First-principles data

## Y3AlTiS7 (P63)
r²SCAN results
root-mean-square displacement of yttrium along the c axis at 298 K: 0.088 Å
r.m.s. amplitude of thermal vibration of Y transverse to the c-axis at T = 298 K: 0.096 Å
root-mean-square displacement of aluminum along the c axis at 298 K: 0.076 Å
r.m.s. amplitude of thermal vibration of Al transverse to the c-axis at T = 298 K: 0.093 Å
root-mean-square displacement of titanium along the c axis at 298 K: 0.071 Å
r.m.s. amplitude of thermal vibration of Ti transverse to the c-axis at T = 298 K: 0.087 Å

## Ag5InF8 (C2/m), free holes
HSE06 with spin–orbit coupling results
remark: The holes are so heavy that they may hop rather than move in bands, which the calculation assumes
(S²σ/τ)_max at T = 300 K: 5.8 ×10¹⁰ W/(m K² s)
(S²σ/τ)_max at T = 600 K: 7.1 ×10¹⁰ W/(m K² s)
(S²σ/τ)_max at T = 900 K: 7.5 ×10¹⁰ W/(m K² s)

## Ba2ZnSe2F2 (P-4m2)
r²SCAN results
remark: signs depend on the cell's orientation
ionic contribution to the electro-optic coefficient r13: -1.24 pm/V
ionic contribution to the electro-optic coefficient r51: -0.07 pm/V

## FeVO4·H2O (P-1)
r2SCAN+U results
per-axis rms displacement of Fe atoms from equilibrium at 0 K: 0.041 Å
per-axis rms displacement of V atoms from equilibrium at 0 K: 0.038 Å
per-axis rms displacement of O atoms from equilibrium at 0 K: 0.064 Å
per-axis rms displacement of H atoms from equilibrium at 0 K: 0.151 Å

## beta-Sr2SiO4 (P21/c), conduction electrons
HSE06 with spin–orbit coupling results
(S²σ/τ)_max at T = 300 K: 2.7 ×10¹⁰ W/(m K² s)
(S²σ/τ)_max at T = 600 K: 7.4 ×10¹⁰ W/(m K² s)
(S²σ/τ)_max at T = 900 K: 13 ×10¹⁰ W/(m K² s)

## La3YS6 (R-3), conduction electrons
HSE06 with spin–orbit coupling results
thermopower at 600 K for a doping level of 1e+18 cm⁻³: -727 uV/K
thermopower at 600 K for a doping level of 1e+19 cm⁻³: -529 uV/K
thermopower at 600 K for a doping level of 1e+20 cm⁻³: -330 uV/K
thermopower at 600 K for a doping level of 1e+21 cm⁻³: -127 uV/K

## tetragonal Nd2MoO6 (I41/acd), at T = 600 K
r²SCAN results
50% quantile of the κL-weighted phonon frequency distribution for a 100 nm grain size: 104 cm-1
90% quantile of the κL-weighted phonon frequency distribution for a 100 nm grain size: 517 cm-1

## Ga3AlN4 (Pm)
r²SCAN results
mean Ga on-site force constant: 307 N/m
mean Al on-site force constant: 338 N/m
mean N on-site force constant: 318 N/m